compound  symmetry  theory  cohesive energy Ec [eV/atom]
K2FeH5  P4/mmm  DFT-r2SCAN  2.37
niobium dioxyfluoride (NbO₂F)  Cm, no. 8  DFT-r2SCAN  6.29